Calculated properties

A Si atom (bonded to 3 N at 1.75 to 1.83 Å and 1 Si at 2.57 Å; 1.3 Å from the defect's centre; 3.3 Å into the amorphous Si3N4 from the interface at the N face (000-1) of GaN) at an N vacancy (charge +1; 4.0 Å into the amorphous Si3N4 from the interface at the N face (000-1) of GaN) in a stack of Si3N4 on the polar planes of GaN was studied in r2SCAN ΔSCF on HSE06 geometries (remark: atoms' shifts narrowly missed their lab check; one small model of the interface; the frozen core made Si's shifts 12% too large in test molecules), where its core-level Si 2p binding-energy shift (relative to the same atom without the defect) equals 0.50 eV.

Within PBEsol ΔSCF on HSE06 geometries, a Si atom (bonded to 3 C at 1.89 to 1.97 Å and 1 Si at 2.59 Å; 1.9 Å from the defect's centre; 1.9 Å into the 4H-SiC from the interface) at a C vacancy (charge -2; 3.7 Å into the 4H-SiC from the interface) in a stack of SiO2-covered 4H-SiC(1-100) (remark: atoms' shifts narrowly missed their lab check; one small model of the interface; the frozen core made Si's shifts 12% too large in test molecules) is found to have a core-level Si 2p binding-energy shift (relative to the same atom without the defect) of -1.83 eV, an initial-state part of the Si 2p shift (relative to the same atom without the defect) of -1.48 eV and a final-state (screening) part of the Si 2p shift (relative to the same atom without the defect) of -0.35 eV.

A Si atom (bonded to 3 Si at 2.39 to 2.44 Å; 0.0 Å from the defect's centre; 0.2 Å into the Si from the Si/SiO2 interface at the channel's upper face) at a Si dangling bond (backed by three Si) (charge -1; 0.2 Å into the Si from the Si/SiO2 interface at the channel's upper face) in a stack of Hf0.5Zr0.5O2/SiO2/Si(001) was studied in HSE06 ΔSCF (remark: atoms' shifts narrowly missed their lab check; one small model of the interface; the frozen core made Si's shifts 12% too large in test molecules), where its core-level Si 2p binding-energy shift (relative to the same atom without the defect) equals -1.50 eV.

A Si atom (bonded to 1 F at 1.57 Å and 3 O at 1.58 to 1.61 Å; bonded to the added F; 4.3 Å into the amorphous SiO2 from the interface) at a Si dangling bond (backed by three O) with added F (charge 0; 4.6 Å into the amorphous SiO2 from the interface) in a stack of SiO2 on (110)-oriented Si was studied in HSE06 ΔSCF (remark: atoms' shifts narrowly missed their lab check; one small model of the interface; the frozen core made Si's shifts 12% too large in test molecules; includes this model's interface dipole), where its core-level Si 2p binding-energy shift (relative to the mean line inside the Si without the defect) equals 4.02 eV.

A Si atom (bonded to 3 O at 1.62 to 1.65 Å and 1 Si at 2.39 Å; 1.2 Å from the defect's centre; 6.1 Å into the amorphous HfSiO4 from the interface) at an O vacancy (charge 0; 5.7 Å into the amorphous HfSiO4 from the interface) in a stack of HfSiO4 on (001)-oriented Si was studied in r2SCAN ΔSCF on HSE06 geometries (remark: atoms' shifts narrowly missed their lab check; one small model of the interface; the frozen core made Si's shifts 12% too large in test molecules), where its core-level Si 2p binding-energy shift (relative to the same atom without the defect) equals -0.62 eV.

Within r2SCAN ΔSCF, Si on As's site next to Sn on Ga's site in zinc-blende GaAs in F-43m (charge 0, atom: Si with 3 Ga at 2.38 Å and 1 Sn at 2.53 Å, part of the defect) (remark: such values missed their lab check; one k-point can split like atoms by about 0.3 eV; the frozen core may make Si's shifts 10 to 20% too large) is found to have a core-level Si 2p binding-energy shift (relative to Si on Ga's site at charge +1) of -2.45 eV, an initial-state part of the Si 2p shift (relative to Si on Ga's site at charge +1) of -2.38 eV and a final-state (screening) part of the Si 2p shift (relative to Si on Ga's site at charge +1) of -0.07 eV.

A defect pair of a Si-on-Hf antisite and an O-site vacancy (Si_{Hf}–V_{O}) in HfSiO4 in I41/amd (charge +2, atom: Si with 6 O at 1.82 to 1.89 Å and 1 Si at 2.66 Å, part of the defect) was studied in HSE06 ΔSCF on r2SCAN geometries (remark: such values missed their lab check; the frozen core may make Si's shifts 10 to 20% too large), where its core-level Si 2p binding-energy shift (relative to the perfect crystal) equals 2.80 eV.

Within PBEsol ΔSCF on HSE06 geometries, a Si atom (bonded to 3 Si at 2.33 to 2.34 Å and 1 Ge at 2.38 Å; 2.6 Å from the defect's centre; 0.7 Å into the Si from the interface) at interstitial H (charge -1; 0.5 Å into the Si from the interface) in a stack of pseudomorphic Si0.5Ge0.5 layer on the Si(001) substrate (remark: atoms' shifts narrowly missed their lab check; one small model of the interface; the frozen core made Si's shifts 12% too large in test molecules) is found to have a core-level Si 2p binding-energy shift (relative to the same atom without the defect) of -0.41 eV, an initial-state part of the Si 2p shift (relative to the same atom without the defect) of -0.39 eV and a final-state (screening) part of the Si 2p shift (relative to the same atom without the defect) of -0.02 eV.

Within PBEsol ΔSCF on r2SCAN geometries, a defect pair of F at the C position and a Si-site vacancy (F_{C}–V_{Si}) in 4H-SiC in P63mc (4H polytype, charge -3, on the Si site with 4 C at 1.88 to 1.89 Å and the C site with 4 Si at 1.88 to 1.90 Å, atom: Si with 1 F at 1.62 Å and 3 C at 1.83 to 1.88 Å, 1.6 Å from the defect) (remark: such values missed their lab check; the frozen core may make Si's shifts 10 to 20% too large) is found to have a core-level Si 2p binding-energy shift (relative to the same site in the perfect crystal) of -0.29 eV and a core-level Si 2p binding-energy shift (relative to the mean over Si's sites in the perfect crystal) of -0.31 eV.

Within HSE06 ΔSCF, a Si atom (bonded to 1 F at 1.57 Å and 3 O at 1.60 to 1.61 Å; bonded to the added F; 5.6 Å into the amorphous SiO2 from the other interface) at an O vacancy with added F (charge +1; 5.7 Å into the amorphous SiO2 from the interface) in a stack of amorphous SiO2 on amorphous InGaZnO4 (remark: atoms' shifts narrowly missed their lab check; one small model of the interface; the frozen core made Si's shifts 12% too large in test molecules) is found to have a core-level Si 2p binding-energy shift (relative to the mean line inside the amorphous SiO2 without the defect) of 0.39 eV.

Within r2SCAN ΔSCF on HSE06 geometries, a Si atom (bonded to 3 Si at 2.37 to 2.38 Å; 2.1 Å from the defect's centre; 7.4 Å into the Si0.75Ge0.25 from the Si0.75Ge0.25/SiO2 interface at the channel's lower face) at a Si vacancy (charge -2; 7.3 Å into the Si0.75Ge0.25 from the Si0.75Ge0.25/SiO2 interface at the channel's upper face) in a stack of HfO2/SiO2 on Si0.75Ge0.25(001) pseudomorphically strained to Si (remark: atoms' shifts narrowly missed their lab check; one small model of the interface; the alloy is an ordered stand-in; an unsure alignment; the frozen core made Si's shifts 12% too large in test molecules; not converged with the cell's size) is found to have a core-level Si 2p binding-energy shift (relative to the mean line inside the Si0.75Ge0.25 without the defect) of -1.31 eV.

A Si atom (bonded to 1 O at 1.68 Å and 3 Si at 2.32 to 2.36 Å; bonded to the added O; 1.0 Å into the Si from the interface) at a Si dangling bond (backed by three Si, a centre of the Pb family) with added OH (charge 0; 0.7 Å into the Si from the interface) in a stack of Si4O5N2 on (001)-oriented Si was studied in r2SCAN ΔSCF on HSE06 geometries (remark: atoms' shifts narrowly missed their lab check; one small model of the interface; the frozen core made Si's shifts 12% too large in test molecules), where its core-level Si 2p binding-energy shift (relative to the mean line inside the Si without the defect) equals 0.62 eV.